DFT results

La3Ag3Al2 [Pmmm] | r2SCAN | V/N 25 Å3/atom
In3WN5 [P63/mmc] | r2SCAN | V/N 15 Å3/atom
NiAl3SiN5 [P4_2mc, #105] | r2SCAN | V/N 10 Å3/atom
(AsF3)(BF3) [P1] | r2SCAN+rVV10 | V/N 14 Å3/atom
CoInTeO5 [P1, #1] | r2SCAN+U+rVV10 | V/N 12 Å3/atom
aluminum tin silicide Al2SnSi2 [P6_3/mmc, #194] | r2SCAN | V/N 24 Å3/atom
zinc cobalt fluoride ZnCoF6 [Fm-3m, #225] | r2SCAN | V/N 14 Å3/atom
yttrium ruthenium oxide YRuO4 [P2_1/c, #14] | r2SCAN | V/N 12 Å3/atom